DFT results

Crystal  Symmetry  System  Method  net spin moment [μB/atom]
monoclinic WIr₃Co₂  C2/m, no. 12  -  DFT-r2SCAN  0.58
monoclinic Fe₂Pd₃Ni  C2/m, no. 12  -  optB88-vdW  1.25
orthorhombic PtNO₂F₆  Cmmm, no. 65  P = 4 GPa  rev-vdW-DF2  0.10
monoclinic Co₂Cu₅Ni₅  C2/m, no. 12  under biaxial strain of +1.5% in the (001) plane, other dimensions fixed  DFT-PBEsol  0.46